Calculated properties

Task: estimate the GGA-PBEsol result for FeRh4 (I4/m) (remark: not the ground state).
Answer: net spin moment 0.61 Bohr magnetons per atom

Q: What does HSE06+D3(BJ) give for HfSnS2Se2 (Cm) (-4.5% uniaxial strain along [001], other dimensions held) (remark: doubtful)?
A: The calculated minimum vertical band gap is 0.956 eV.

Q: What does MVS give for Zr3S4Te2 (P3m1) (biaxially strained by -3% in the (0001) plane)?
A: The density of states within about 0.2 eV of the Fermi energy is 0.236 states/eV per atom.

Q: What does HSE give for Rb3K3Hg3Te2Se (Imm2) (under 3 GPa)?
A: The calculated minimum vertical band gap is 2.575 eV.